Task: estimate the HISS result for the Li-vacancy pair (Li$_\text{Ga}$–V$_\text{O}$) in β-gallia (No. 12) (4 O around the Ga site (mean 1.84 Å) and 3 Ga around the O site (mean 1.91 Å), M = 2 μ_B for charge +2, 1 μ_B for charge +1) (remark: this method missed its lab check).
Answer: transition level above valence band (+2/+1) 1.23 eV and transition level below conduction band (+2/+1) 4.16 eV